Simulation summary

[HSE06 on r²SCAN geometries] amorphous In-Ga-Zn oxide (In:Ga:Zn = 1:4:1), Ga atom (bonded to 6 O; 3.73 Å from the defect) at interstitial H (charge -1; as H on metal; nearest metals Ga at 1.6 Å, Ga at 1.7 Å, Ga at 2.9 Å, Ga at 3.1 Å and Ga at 3.2 Å) (remark: such values missed their lab check; a learned potential made the glass; usually not the lowest form at this charge; the sign means little, as η is near 1): quadrupole coupling C_Q of ⁷¹Ga = -12.9 MHz